Crystal	Space group	System	Functional	Remark	Result
AgSbSn	No. 216	(110)-oriented surface, 7.1 Å film	HISS	-	valence band maximum below the vacuum level 4.51 eV
MnPt2Ta	No. 139	(100)-oriented surface, 5.8 Å film	PBEsol+DMFT	-	maximum dynamically screened moment of a d shell in the paramagnetic state 3.943 μ_B; maximum short-time (τ = 0) d-shell moment 4.026 μ_B
Cl6CsInZn	No. 149	neutral missing chlorine atom, 27-atom cell, from the pure elements	mBEEF	doubtful: it includes the strain energy of another functional's geometry	formation enthalpy 2.60 eV
KPtRbTe2	No. 44	-	HSE06	-	calculated maximum gap around the Fermi energy 1.698 eV; calculated energy gap between occupied and unoccupied states 1.698 eV
Rb4SSe	P4/mmm	(101) surface, 13.5 Å film	r2SCAN	-	EA 0.87 eV
In3Sc2Sr	No. 123	(101)-oriented surface, 3.5 Å film	HSE06	doubtful: it includes the strain energy of another functional's geometry	surface energy γ 1.10 J/m²
AuInNi2Sb	No. 156	-	r2SCAN	-	density of states within about 0.2 eV of the Fermi energy 0.383 states/eV per atom
RhRu6	No. 12	-	WC	-	calculated band-gap energy 0.00 eV